At the HSEsol level, monoclinic Zn6Se3TeS2 (space group P2, monoclinic) (remark: doubtful: it includes the strain energy of another functional's geometry) shows a Zn2SeTe–Zn2SeS mixing energy (P2 endmembers as reference) of 14.93 meV/atom.